Calculated properties

LaYN₂ (101̄7) (space group R3̄m)
functional: r2SCAN meta-GGA
surface energy σ: 1.05 J m⁻²

Nd3Th4N7 (space group R3), (12-32) surface
functional: r2SCAN meta-GGA
surface energy σ: 1.15 J m⁻²

Na₂BiSbSe₄ (110) (space group C2)
functional: r2SCAN meta-GGA
surface energy σ: 0.22 J m⁻²

TiAgIn (311) (space group F4̄3m)
functional: r2SCAN meta-GGA
remark: may be polar
surface energy σ: 1.04 J m⁻²